DFT results

Formula & Symmetry & Method & Volume [Å³/atom] \\
\hline
SrMgAg$_2$In$_2$ & P-3m1 & TM & 24 \\